FeIr7 [I4/mmm, tetragonal], Pt_Fe center, 1 in 4 | rMS-RPBEl (remark: doubtful: it includes the strain energy of another functional's geometry) | substitution energy E_sub 0.81 eV
Cs2InCrI5Cl [I4mm] | DFT (LDA) (remark: not the ground state) | highest spin moment of any atom 3.396 μB
InCdTiCl6(11-20) slab [P312, trigonal], 6.6 Å film | DFT-r2SCAN | highest spin moment of any atom 0.820 μB
W2RuIr4Cu [P3m1], (11-20) surface, 5.5 Å film | r2SCAN+SOC | electronic density of states near the Fermi level (within about 0.2 eV) 1.012 states/eV per atom